DFT results

| compound | case | method | remark | result |
|---|---|---|---|---|
| amorphous Ga-Zn oxide (Ga:Zn = 1:2) | O atom (bonded to 2 Ga and 1 Zn at 1.84 to 1.91 Å), defect-free, quenched sample 5 | r2SCAN | such values missed their lab check; a learned potential made the glass | quadrupole coupling C_Q of ¹⁷O 4.68 MHz; field-gradient asymmetry η 0.70 |
| amorphous indium-gallium oxide (1:5 In:Ga) | O atom (bonded to 3 Ga; 3.19 Å from the defect) at an O vacancy (charge +2; the missing O was bonded to 1 In and 2 Ga; nearest metals Ga at 2.1 Å, Ga at 2.4 Å, In at 2.5 Å, Ga at 3.6 Å and Ga at 3.6 Å) | LAK on r²SCAN geometries | such values missed their lab check; a learned potential made the glass; includes a lasting rearrangement of the glass; the sign means little, as η is near 1 | quadrupole coupling C_Q of ¹⁷O 4.66 MHz |
| amorphous In-Ga oxide (In:Ga = 2:1) | O atom (bonded to 3 In and 1 Ga at 1.97 to 2.31 Å), defect-free, quenched sample 5 | HSE06 on r²SCAN geometries | such values missed their lab check; a learned potential made the glass | quadrupole coupling C_Q of ¹⁷O 3.75 MHz |
| amorphous InGaZnO_x (In/Ga/Zn molar ratio 2/3/1) | O atom (bonded to 2 Ga and 1 Zn; to 1 In, 1 Ga and 1 Zn without the defect; 3.40 Å from the defect) at an O vacancy with one H 3.9 Å away (charge -1; as H on metal; the missing O was bonded to 1 In, 2 Ga and 1 Zn; the metals nearest to the vacant site are Zn at 1.5 Å, Ga at 1.8 Å, Ga at 2.1 Å, Zn at 2.6 Å and In at 3.6 Å) | r2SCAN | such values missed their lab check; a learned potential made the glass; metals trap two of the electrons, and in HSE06 such forms are almost never as stable as charge +1 | quadrupole coupling C_Q of ¹⁷O 5.00 MHz; field-gradient asymmetry η 0.28 |